[LDA] tetragonal Ca1 Fe2 P1 Si1 (I4mm, No. 107): near-Fermi-level density of states (DOS, window half-width ≈ 0.4 eV) = 0.775 states/eV per atom